Calculated properties

According to PET-OMat-S (machine-learned potential), Ti2NbSi2 [P4/mbm] (-3% uniaxial strain along [110]) has an E(ε) − E(0) of 11.95 meV/atom and a uniaxial stress σ (positive in tension) of -7.973 GPa.
At the r2SCAN+D4+SOC level, wurtzite indium antimonide (+1.5% uniaxial strain along [0001], other dimensions held) shows an E(ε) − E(0) of 2.170 meV/atom and a uniaxial stress σ (positive in tension) of 1.314 GPa.